Computed values

[DFT-r2SCAN] ZnInGaTe2Se2 (C2): refractive index nb (E ∥ b) = 2.763, index of refraction (polarization at polar angle 23° from z, azimuth 180° from x) = 2.795, index of refraction (polarization at polar angle 67° from z, azimuth 0° from x) = 2.818
[DFT-r2SCAN] Sr12Al14O33 (#82): refractive index for light polarized perpendicular to the c axis = 1.638, n (E ∥ c) = 1.650
[r²SCAN and r²SCAN+rVV10] AsS5F (#1): index of refraction (polarization at polar angle 5° from z, azimuth −140° from x) = 2.018, index of refraction (polarization at polar angle 85° from z, azimuth 59° from x) = 2.352, index of refraction (polarization at polar angle 88° from z, azimuth −31° from x) = 2.565
[DFT-r2SCAN] chalcopyrite BeSnAs2 (#122): refractive index for light polarized perpendicular to the c axis = 3.425, n (E ∥ c) = 3.310
[DFT-r2SCAN] Ba3Sr4(BO3)3F5 (P63mc): refractive index for light polarized perpendicular to the c axis = 1.677, n (E ∥ c) = 1.711
[DFT-r2SCAN] InNbTeO5(TeO3) (Pca21): refractive index na (E ∥ a) = 2.245, refractive index nb (E ∥ b) = 2.134, n (E ∥ c) = 2.231
[DFT-r2SCAN] Ca2YBiO6 (#146): refractive index for light polarized perpendicular to the c axis = 2.045, n (E ∥ c) = 2.016
[DFT-r2SCAN] 21H-SiC: refractive index for light polarized perpendicular to the c axis = 2.559, n (E ∥ c) = 2.591 [observed: SiC (moissanite, P63mc): refractive index 2.654 (single crystal, at 755 nm, along c); SiC (α, P63mc): refractive index 2.654 (in the basal plane, 298 K)]
[r²SCAN and r²SCAN+rVV10] SeO2 (#9): index of refraction (polarization at polar angle 41° from z, azimuth 180° from x) = 1.747, refractive index nb (E ∥ b) = 1.914, index of refraction (polarization at polar angle 49° from z, azimuth 0° from x) = 1.951 [observed: SeO2 (P42/mbc): refractive index 1.76 (at 589 nm, in the basal plane)]
[DFT-r2SCAN] CdAlAsSe (#160): refractive index for light polarized perpendicular to the c axis = 2.699, n (E ∥ c) = 2.774
[DFT-r2SCAN] SrZnO2 (#33): refractive index na (E ∥ a) = 1.934, refractive index nb (E ∥ b) = 1.882, n (E ∥ c) = 1.877
[DFT-r2SCAN] Li3TaO4 (#31): refractive index na (E ∥ a) = 1.719, refractive index nb (E ∥ b) = 1.700, n (E ∥ c) = 1.756